Simulation summary

With a collision-limit estimate on ωB97M-V//PBE0-D3(BJ), we obtain for the gas-phase reaction RuF2 → RuF + F (remark: not checked against measurements; unsure, as CCSD(T) disagrees; spin-orbit coupling is treated only roughly) a log10 of an upper bound on the high-pressure rate constant in s⁻¹ at 200 °C of -38.6, a log10 of an upper bound on the high-pressure rate constant in s⁻¹ at 300 °C of -29.0 and a log10 of an upper bound on the high-pressure rate constant in s⁻¹ at 400 °C of -22.2.
With a collision-limit estimate on PBE0-D3(BJ), we obtain for the gas-phase reaction V(CF3)4 → V(CF3)3 + CF3 (remark: not checked against measurements; the functionals disagree widely; a species has a lower, rearranged form) a log10 of an upper bound on the high-pressure rate constant in s⁻¹ at 200 °C of 1.1, a log10 of an upper bound on the high-pressure rate constant in s⁻¹ at 300 °C of 4.5 and a log10 of an upper bound on the high-pressure rate constant in s⁻¹ at 400 °C of 6.9.
Calculations on the gas-phase reaction Ag(NEt2) → Ag + NEt2 with a collision-limit estimate on ωB97M(2)//PBE0-D3(BJ) (remark: not checked against measurements) yield a log10 of an upper bound on the high-pressure rate constant in s⁻¹ at 200 °C of 1.9, a log10 of an upper bound on the high-pressure rate constant in s⁻¹ at 300 °C of 4.4 and a log10 of an upper bound on the high-pressure rate constant in s⁻¹ at 400 °C of 6.1.
Calculations on the gas-phase reaction HfMeCl3 → HfCl3 + Me with a collision-limit estimate on ωB97M(2)//PBE0-D3(BJ) (remark: not checked against measurements) yield a log10 of an upper bound on the high-pressure rate constant in s⁻¹ at 200 °C of -18.3, a log10 of an upper bound on the high-pressure rate constant in s⁻¹ at 300 °C of -12.1 and a log10 of an upper bound on the high-pressure rate constant in s⁻¹ at 400 °C of -7.7.
Calculations on the gas-phase reaction YCp2(SiMe3) → YCp2 + SiMe3 with a collision-limit estimate on ωB97M(2)//PBE0-D3(BJ) (remark: not checked against measurements) yield a log10 of an upper bound on the high-pressure rate constant in s⁻¹ at 200 °C of -8.3, a log10 of an upper bound on the high-pressure rate constant in s⁻¹ at 300 °C of -3.5 and a log10 of an upper bound on the high-pressure rate constant in s⁻¹ at 400 °C of -0.2.
Calculations on the gas-phase reaction GeEt2 → GeEt + Et with a collision-limit estimate on ωB97M-V//PBE0-D3(BJ) (remark: not checked against measurements) yield a log10 of an upper bound on the high-pressure rate constant in s⁻¹ at 200 °C of -8.3, a log10 of an upper bound on the high-pressure rate constant in s⁻¹ at 300 °C of -3.4 and a log10 of an upper bound on the high-pressure rate constant in s⁻¹ at 400 °C of 0.1.
With a collision-limit estimate on CCSD(T)//PBE0-D3(BJ), we obtain for the gas-phase reaction Zr(NCO)(OMe)3 → Zr(OMe)3 + NCO (remark: not checked against measurements) a log10 of an upper bound on the high-pressure rate constant in s⁻¹ at 200 °C of -36.4, a log10 of an upper bound on the high-pressure rate constant in s⁻¹ at 300 °C of -26.6 and a log10 of an upper bound on the high-pressure rate constant in s⁻¹ at 400 °C of -19.7.
With a collision-limit estimate on ωB97M-V//PBE0-D3(BJ), we obtain for the gas-phase reaction SnCl3(OH) → SnCl3 + OH (remark: not checked against measurements) a log10 of an upper bound on the high-pressure rate constant in s⁻¹ at 200 °C of -21.8, a log10 of an upper bound on the high-pressure rate constant in s⁻¹ at 300 °C of -15.0 and a log10 of an upper bound on the high-pressure rate constant in s⁻¹ at 400 °C of -10.2.
Calculations on the gas-phase reaction NbF5(SMe2) → NbF5 + Me2S with a collision-limit estimate on ωB97M(2)//PBE0-D3(BJ) (remark: not checked against measurements) yield a log10 of an upper bound on the high-pressure rate constant in s⁻¹ at 200 °C of 8.0, a log10 of an upper bound on the high-pressure rate constant in s⁻¹ at 300 °C of 9.7 and a log10 of an upper bound on the high-pressure rate constant in s⁻¹ at 400 °C of 10.9.
With a collision-limit estimate on ωB97M-V//PBE0-D3(BJ), we obtain for the gas-phase reaction Zr(NMe2)3(OEt) → Zr(NMe2)2(OEt) + NMe2 (remark: not checked against measurements) a log10 of an upper bound on the high-pressure rate constant in s⁻¹ at 200 °C of -21.0, a log10 of an upper bound on the high-pressure rate constant in s⁻¹ at 300 °C of -14.0 and a log10 of an upper bound on the high-pressure rate constant in s⁻¹ at 400 °C of -9.0.
With a collision-limit estimate on PBE0-D3(BJ), we obtain for the gas-phase reaction Mn(guan)2 → Mn(guan) + guan (guan: N,N'-diisopropyl-2-dimethylamidoguanidinato) (remark: not checked against measurements) a log10 of an upper bound on the high-pressure rate constant in s⁻¹ at 200 °C of -19.7, a log10 of an upper bound on the high-pressure rate constant in s⁻¹ at 300 °C of -12.5 and a log10 of an upper bound on the high-pressure rate constant in s⁻¹ at 400 °C of -7.4.
Calculations on the gas-phase reaction InH2(tBu) → InH2 + tBu with a collision-limit estimate on CCSD(T)//PBE0-D3(BJ) (remark: not checked against measurements) yield a log10 of an upper bound on the high-pressure rate constant in s⁻¹ at 200 °C of -6.4, a log10 of an upper bound on the high-pressure rate constant in s⁻¹ at 300 °C of -2.1 and a log10 of an upper bound on the high-pressure rate constant in s⁻¹ at 400 °C of 0.9.